Computed values

rev-vdW-DF2//r2SCAN+rVV10 run on (110) face of silicon capped with hydrogen atoms, reaction SiCl2(g) + H* → SiHCl2* (insertion in a surface bond) at a surface Si atom, surface cell area 1.25 nm² (remark: not checked against measurements) finished: adsorption energy before reaction (negative if bound) = -0.49 eV, reaction energy (from the separated reactants to the product) = -1.61 eV